Calculated properties

Crystal	Space group	Case	Functional	Remark	Net magnetic moment [μB/atom]
hexagonal MnNbSi	P-62m	(0001) plane strained biaxially by +3%	SCAN	-	0.77
Ti2CrN3	P-3m1	+4.5% uniaxial strain along [0001]	r2SCAN	-	0.41
orthorhombic WVO4	Pmn2_1	fixed NbWO4 cell	PBE	-	0.35
BaSrNiWO6	F-43m	+1.6% uniaxial strain along [001]	PBEsol	-	0.20
Ba3IrCr2O9	P63/mmc	-	PBE+U	-	0.00
monoclinic vanadium(II) chloride (VCl2)	C2/m	applied [010]–[001] shear of +4.5%	PBE+D2	-	0.00
orthorhombic Cr3Ta2CN4	Amm2	-	revPBE	-	0.07
inverse Heusler CoTi2Si	-	-	LDA (VWN)	-	0.75
CoNiSn	P3m1	-	r2SCAN	-	0.41
cubic GaMn	Pm-3m	-	PBEsol	-	0.90
MnCdCl4	-	sheet	PBEsol+U	-	0.83
tetragonal MnTiBa2O6	P4/mmm	-	TPSS	not the ground state	0.30
orthorhombic Al4NiCo2Ir	Pmmm	(001) plane strained biaxially by -1.5%	r2SCAN	-	0.15
orthorhombic CoBaSO	Cmcm	-	WC	-	0.72
yavapaiite-type MoBaP2O8	-	-	HSEsol	-	0.17
O3-sodium nickel oxide	R-3m	-	r2SCAN	-	0.25